MnFe6(PO4)8 (space group Pm)
functional: r2SCAN+U
remark: the magnetic order is undecided
maximum local magnetic moment: 3.97 Bohr magnetons
saturation magnetisation μ_0M_s: 0.07 T
spin polarization ratio at the Fermi energy (absolute value): 26 %
energy change from FM to the most stable non-FM ordering: -43.9 meV per magnetic atom

monoclinic Y2Sc2ZrP3 (space group P2_1/c)
functional: r²SCAN
remark: the magnetic order is undecided
maximum local magnetic moment: 0.12 Bohr magnetons
saturation magnetisation μ_0M_s: 0.03 T
spin polarization ratio at the Fermi energy (absolute value): 5 %
energy change from FM to the most stable non-FM ordering: 1 meV per magnetic atom

Gd3Al5O12 (space group P-3m1)
functional: HSE06
maximum local magnetic moment: 6.84 Bohr magnetons
saturation magnetisation μ_0M_s: 0.00 T
energy change from FM to the most stable non-FM ordering: -4 meV per magnetic atom

rhombohedral Na2La2TiV3O12 (space group R32)
functional: r²SCAN
maximum local magnetic moment: 0.78 Bohr magnetons
saturation magnetisation μ_0M_s: 0.16 T
energy change from FM to the most stable non-FM ordering: 9 meV per magnetic atom

rhombohedral ScCr2N2 (space group R-3m)
functional: r²SCAN
maximum local magnetic moment: 2.35 Bohr magnetons
saturation magnetisation μ_0M_s: 0.00 T
spin polarization ratio at the Fermi energy (absolute value): 0.00 %
energy change from FM to the most stable non-FM ordering: -293 meV per magnetic atom

triclinic CaMnO(SeO3) (space group P1)
functional: r2SCAN+U
maximum local magnetic moment: 4.19 Bohr magnetons
saturation magnetisation μ_0M_s: 0.07 T
energy change from FM to the most stable non-FM ordering: -69 meV per magnetic atom

Ti2SnO4 (space group P-4)
functional: r2SCAN+U+rVV10
remark: the magnetic order is undecided
maximum local magnetic moment: 0.63 Bohr magnetons
saturation magnetisation μ_0M_s: 0.02 T
spin polarization ratio at the Fermi energy (absolute value): 12 %
energy change from FM to the most stable non-FM ordering: -4 meV per magnetic atom

Mn3N (space group P-6m2)
functional: PBEsol
remark: the magnetic order is undecided
maximum local magnetic moment: 0.91 Bohr magnetons
saturation magnetisation μ_0M_s: 0.00 T
spin polarization ratio at the Fermi energy (absolute value): 0.00 %
energy change from FM to the most stable non-FM ordering: -2 meV per magnetic atom